Calculations on the (100) surface plane of YNbO4 (yttrium orthoniobate) (P2_1, No. 4) (15.3 Å film) with SevenNet-0+D3(BJ) (machine-learned potential) yield a surface energy per unit area of 1.21 J/m^2.
With PET-OMat-S (machine-learned potential), we obtain for the (001) surface of rock-salt YS (Fm-3m) (21.8 Å film) a surface energy per unit area of 0.45 J/m^2.
With PET-MAD-S 1.6 (machine-learned potential), we obtain for TiSnS4(110) (Imma, No. 74) (10.2 Å film) a surface energy per unit area of 0.42 J/m^2.
Calculations on the (11-20) surface of Na3YCl6 (R-3) (3.5 Å film) with PET-MAD-S 1.6 (machine-learned potential) yield a surface energy per unit area of 0.25 J/m^2.
With DFT (LDA), we obtain for Ga2AlP3(11-20) (P3m1, No. 156) (3.9 Å film) (remark: doubtful: it includes the strain energy of another functional's geometry) a surface energy per unit area of 0.82 J/m^2.
With PET-OMat-S (machine-learned potential), we obtain for ordered Ta0.5Nb0.5C(11-20) (P-6m2, No. 187) (7.6 Å film) a surface energy per unit area of 2.27 J/m^2.
With PET-OMat-S (machine-learned potential), we obtain for RuNiGeSi(001) (P2_1, No. 4) (9.4 Å film) a surface energy per unit area of 1.50 J/m^2.
Calculations on FeNiB2(010) (Amm2, No. 38) (8.8 Å film) with MACE-MPA-0 (machine-learned potential) yield a surface energy per unit area of 2.65 J/m^2.
With DFT-PBE, we obtain for MnP-type nickel monosilicide(001) (Pnma, No. 62) (13.7 Å film) (remark: doubtful: it includes the strain energy of another functional's geometry) a surface energy per unit area of 1.89 J/m^2.
Calculations on the (101) surface plane of Ni2B (dinickel boride) (I4/mcm, No. 140) (8.1 Å film) with DFT-PBE yield a surface energy per unit area of 2.25 J/m^2.
With PET-OMAD-S (machine-learned potential), we obtain for MoNi3(100) (Pmmn, No. 59) (4.2 Å film) a surface energy per unit area of 2.36 J/m^2.
With DFT (r2SCAN), we obtain for WSiC2(11-20) (R3m, No. 160) (4.7 Å film) (remark: doubtful: it includes the strain energy of another functional's geometry) a surface energy per unit area of 2.05 J/m^2.